| formula | space group | case | functional | result | expt. |
|---|---|---|---|---|---|
| lutetium oxybromide | P4/nmm | - | HSE | calculated direct band gap 5.48 eV | - |
| potassium calcium iodide | R-3c | - | r2SCAN+rVV10 | ρ 3.60 g/cm3; energy relative to competing phases 49 meV per atom; atomization energy per atom 3.25 eV/atom | KCaI3 (Cmcm): density = 3.81 g/cm³ |
| LaYBr6 | R3 | - | r2SCAN+rVV10 | ΔE_f -2.15 eV/atom | - |
| Li3AuS2 | Ibam | - | r2SCAN with spin-orbit coupling | bandgap computed using r2SCAN with SOC 2.17 eV | - |
| ZnAlBO4 | I-4 | - | HSE | net spin moment 0.00 μB/atom | - |
| Au3ScCl6 | P312 | - | HSE | calculated direct band gap 2.53 eV; calculated SOC-corrected band gap 2.28 eV | - |
| KIBrCl | C2/m | - | r2SCAN+rVV10 | static dielectric constant ε_0 9.6 | - |
| Ca2GeAsN2 | P4mm | - | r²SCAN | ρ 4.42 g/cm3; energy relative to competing phases 222 meV per atom; atomization energy per atom 4.16 eV/atom; N(E_F) 0.11 per eV per atom | - |
| yttrium oxytelluride | I4/mmm | temperature: 300 | Boltzmann equation in PET-MAD, on a structure that the potential relaxed and DFT didn't | orientationally averaged κ_ph at T = 300 K from the BTE with MLIP force constants 10.73 W m⁻¹ K⁻¹; κ_L along the highest-κ_L direction (BTE, MLIP, 300 K) 13.58 W m⁻¹ K⁻¹; lowest directional lattice thermal conductivity at 300 K from the Boltzmann transport equation with a machine-learning interatomic potential 5.04 W m⁻¹ K⁻¹; κ_ph anisotropy ratio (max/min, 300 K, MLFF + BTE) 2.70; average isotopically pure lattice thermal conductivity at 300 K (BTE, machine-learning potential) 10.93 W m⁻¹ K⁻¹; MLIP-predicted mean relative line width of the phonon modes at 300 K from the Peierls-Boltzmann equation 1.3 % | - |
| Li2WO4 | P-1 | - | r²SCAN | ΔE_f -2.38 eV/atom | Li2WO4 (R-3): formation enthalpy = -1603 kJ/mol |
| Ba2CuSbF2 | R3m | - | r2SCAN+rVV10 | net spin moment 0.00 μB/atom | - |
| chalcopyrite silver gallium telluride | - | - | r2SCAN+rVV10 | ρ 5.96 g/cm3; energy relative to competing phases -27 meV per atom; atomization energy per atom 3.09 eV/atom | density = 6.05 g/cm³ (chalcopyrite, X-ray), cohesive energy = 2.81 eV per atom (mass spectrometry) |
| MgIr2Zn | Fm-3m | - | a learned potential, quasi-harmonic to first order, on a structure that the potential relaxed and DFT didn't | orientationally averaged coefficient of linear thermal expansion α at 300 K from a machine-learned interatomic potential 10.9 ppm/K; MLIP-predicted mean CLTE, 300 K to 1000 K 11.4 ppm/K; average Grüneisen parameter at 300 K from a machine-learning potential 2.20; thermal pressure coefficient αK_T at 300 K (MLIP) 5.98 MPa/K; lattice thermal expansion coefficient (1/a)(da/dT) at 300 K with an ML potential 10.9 ppm/K; MLIP-predicted axial thermal expansion coefficient α_b at 300 K 10.9 ppm/K | - |
| diindium tritelluride | Cc | - | r2SCAN+rVV10 | DOS effective mass of electrons m_de 0.14 m_e; minimum directional electron effective mass 0.14 m_e; maximum directional electron effective mass 0.16 m_e; splitting between the lowest and next conduction bands at the conduction band minimum 0.16 eV; m*_DOS,h 0.79 m_e; effective hole mass m_h* along the direction of smallest mass 0.20 m_e | In2Te3 (F-43m): electron mass = 0.7 m_e (300 K); In2Te3 (α (ordered, low-temperature), F-43m): hole mass = 1.1 m_e (approximate, from transport in intrinsic region) |
| GaGeS | R-3m | - | a calculation of effective masses (r2SCAN on HSE06+D3's structure, without spin-orbit coupling) | effective hole mass m_h* along the direction of smallest mass 0.26 m_e; splitting between the top two valence bands at the VBM 0.00 eV; minimum energy separation to the next conduction band for states near the CBM 0.90 eV; closest approach in energy of the top valence band to the next lower band around the VBM 0.00 eV | - |
| La2CoGaO6 | R-3 | non-spin-polarized | r2SCAN+U | shear modulus 71.5 GPa; modulus of elasticity in tension 191 GPa | - |